## SnIn2Ni6Sb (space group Pmm2, no. 25)
DFT-PBEsol results
DOS near EF (about ±0.2 eV): 0.601 states/eV per atom